{"formula": "surface decomposition of CF3CCHC(CF2)O* to CF2CCHC(CF2)O* + F* on the Al termination of θ-CuAl2(001)", "xc": "RPBE//rev-vdW-DF2", "remark": "not checked against measurements", "reaction energy (each species adsorbed separately) [eV]": -1.37}
{"formula": "breakup of the free FeO(OH)2⁻ ion into separated FeO(OH) and OH⁻ fragments", "xc": "ωB97M-V//ωB97X-D3(BJ)", "remark": "not checked against measurements; the double hybrid and the other functionals disagree; a ground state's spin is unsure", "dissociation energy at 0 K [eV]": 3.94}
{"formula": "gaseous TaFCl", "case": "name: chlorofluorotantalum", "xc": "ωB97X-D3(BJ)", "remark": "a ground state's spin is unsure", "Ta-F distance [Å]": 1.883, "Ta-Cl distance [Å]": 2.309, "Cl-Ta-F angle [degrees]": 174}
{"formula": "gas-phase dissociative ionization e⁻ + InMeF → InMe⁺ + F + 2 e⁻", "xc": "ωB97M-V//ωB97X-D3(BJ)", "remark": "not checked against measurements", "thermochemical threshold energy at 0 K [eV]": 11.05}
{"formula": "the gas-phase dissociation Al(MeCp)Me → Al(MeCp) + CH3", "xc": "ωB97M-V//ωB97X-D3(BJ)", "remark": "not checked against measurements", "bond dissociation energy at 0 K [eV]": 0.96}
{"formula": "H segregant at the Ti-terminated Al(111)/TiN(111) coincidence interface", "case": "most favourable interstitial site, a single solute atom per 0.90 nm², 13:12 in-plane cell ratio, misoriented by 16.1°, TiN strained -1.7%/-1.7%", "xc": "r2SCAN", "remark": "not checked against measurements; an idealized interface, with no sites tried inside the TiN", "segregation energy from an interstitial site in bulk Al (negative if bound) [eV]": -0.73}
{"formula": "4H-CSi", "case": "substitutional Ir on the Si site (Ir_{Si}), at the h site of Si, total magnetic moment 1 μ_B for q = 0 and 2 μ_B for q = -1", "xc": "DD-r2SCAN", "remark": "from an extrapolated curve; such barriers missed their lab check, and real ones can be far lower", "classical capture barrier from the configuration-coordinate curves (electron capture at charge 0) [eV]": 0.46}
{"formula": "carbon-depositing step CH2C(O)CHC(C)O* → CH2C(O)CHCO* + C* on the (0001) face of cobalt", "xc": "optB88-vdW//rev-vdW-DF2", "remark": "the same calculation in rev-vdW-DF2 missed its lab check", "activation barrier from the adsorbed reactant [eV]": 0.93}
{"formula": "CCHCHC adsorbed on Si-terminated C54-TiSi2(111)", "xc": "optB88-vdW//rev-vdW-DF2", "remark": "the same calculation in rev-vdW-DF2 missed its lab check; the surface itself rearranges", "formation energy (against CH4(g) and H2(g)) [eV]": 5.19}
{"formula": "reaction RuCl2* + H* → RuCl* + HCl* on Ru/Si-terminated CsCl-type RuSi(110)", "xc": "r2SCAN+rVV10//rev-vdW-DF2", "remark": "the same calculation in rev-vdW-DF2 missed its lab check", "activation barrier from the separately adsorbed reactants [eV]": 1.57}
{"formula": "low quartz (O2Si)", "case": "N–Al complex (N_{O}–Al_{Si}), q = 0, S = 1, approximate C1 symmetry", "xc": "PBEsol on HSE06 geometries", "remark": "such values missed their lab check; not corrected for spin contamination; values under 150 MHz may be the supercell's", "zero-field splitting D (spin-spin part only) [MHz]": 40908, "size of the zero-field splitting E (spin-spin part only) [MHz]": 27}
{"formula": "gaseous VO(OiPr)2", "case": "name: diisopropoxooxovanadium", "xc": "binary-encounter-Bethe (BEB) theory on Hartree-Fock orbitals with an ωB97M-V threshold", "remark": "not checked against measurements; Hartree-Fock's electronic state may differ from DFT's", "total electron-impact ionization cross section at 10 eV [Å²]": 0.107, "total electron-impact ionization cross section at 12 eV [Å²]": 0.252, "total electron-impact ionization cross section at 15 eV [Å²]": 1.49, "total electron-impact ionization cross section at 20 eV [Å²]": 5.94, "total electron-impact ionization cross section at 30 eV [Å²]": 13.2, "total electron-impact ionization cross section at 50 eV [Å²]": 20.0}